When Zn substituting for Cu in Sr2CuO4 (I4/mmm) (1 in 5) is calculated with DFT (LDA), the length of lattice vector a is 3.806 Å, the unit cell dimension c is 12.09 Å, the average distance from the dopant site to its 6 nearest neighbors is 1.959 Å and the per-atom volume change ΔV/V<sub>0</sub> is 0.858 %. When WTa (110) (Pm-3m) (9.2 Å film) is calculated with DFT-PBE, the surface energy σ is 2.86 J/m^2. We ran vdW-DF-cx on Al<sub>7</sub>P<sub>3</sub>Sb<sub>2</sub>As<sub>2</sub> (P1) and found that its m<sub>h</sub>* (harmonic average over directions) is 0.320 m0. We ran DFT-PBE on a sheet of PbSn<sub>2</sub>Ge<sub>3</sub>Se<sub>6</sub> (remark: doubtful) and found that its ionization potential is 5.13 eV.